Calculated properties

r²SCAN+rVV10 with HSE06 band edges predicts that a Pb-site vacancy in C6H6N4O3Pb [P-1] (in equilibrium with the host's decomposition products) (remark: further charges may be stable) has a formation energy with Fermi level in mid gap of 3.80 eV.